Calculated properties

1. Ru₂Co₃NiAl₆ (space group Pmmm, orthorhombic), neutral Ni-on-Ru antisite defect (NiRu), 24-atom supercell: optB88-vdW mean density of states in a window of roughly ±0.4 eV centred on E_F 0.425 states/eV per atom
2. Ti₃Nb₂ (space group I4/mmm, tetragonal), neutral Ti vacancy (VTi) (next to 5 Nb and 5 Ti), Nb-rich limit, 25-atom supercell: r²SCAN formation energy 1.58 eV
3. Rb3OI (space group Pm-3m), Cl substituting for I, 1 in 7: DD-r²SCANH computed widest band gap in the vicinity of the Fermi level 3.232 eV, computed energy separation between the highest filled and lowest empty states 3.232 eV
4. Ti3Te (space group Pm-3n): PET-OMat-S (machine-learned potential) formation energy per atom -0.36 eV per atom
5. HfPt₃S₈ (space group C2/m, monoclinic), Al replacing Pt (AlPt) (site 2 of 2), 1 in every 9 substituted: HSE06+D3(BJ) computed widest band gap in the vicinity of the Fermi level 1.211 eV, computed energy separation between the highest filled and lowest empty states 0.000 eV
6. MoNCl₃ (space group P-1, triclinic), neutral N vacancy (VN) (site 2 of 2), 40-atom supercell: r²SCAN (remark: doubtful: the result may have an error that comes from the set-up or the analysis) largest local spin magnetic moment μ_spin 0.780 Bohr magnetons
7. SrAgIn₂Sn (space group I4mm, tetragonal): HSE06 computed VBM–CBM gap 0.00 eV
8. chalcopyrite ZnSiAs2 (space group I-42d): HSE06 volume 21.6 Å³ per atom
9. Ti₄GeC₂P (space group P-6m2, hexagonal), neutral interstitial Ge (Geᵢ), 32-atom supercell: PBEsol mean density of states in a window of roughly ±0.4 eV centred on E_F 0.429 states/eV per atom
10. LaZr2Sn (space group Cmcm), (001) surface, 4.4 Å film: HSE06 (remark: doubtful: it includes the strain energy of another functional's geometry) specific surface energy 1.31 J/m²
11. Nb₂Pt₉Au (space group P4/mmm, tetragonal), Ta replacing Nb (TaNb), 1 in every 8 substituted: r²SCAN mean density of states in a window of roughly ±0.4 eV centred on E_F 0.464 states/eV per atom
12. KAuC₂ (space group P4/mmm, tetragonal), (110) face, d_slab = 9.0 Å: HSE06 mean NN distance 1.883 Å, z_max − z_min of the slab's atomic positions 6.119 Å, shortest nearest-neighbor distance 1.235 Å